single Co adatom on the Ru_0.75Ti_0.25 top layer of Ru(0001) / r2SCAN+rVV10 (remark: the added element's arrangement is assumed) / shortest adatom–Ru bond length at the saddle point of the hop with the lowest activation energy 2.31 Å / height h at the TS of the most favorable hop, above the top atom of the clean surface 1.80 Å / net Bader charge at the saddle point of the lowest-energy hopping path 0.00 e / Hirshfeld spin moment (absolute value) of the diffusing adatom at the top of the lowest hopping barrier 2.10 μ_B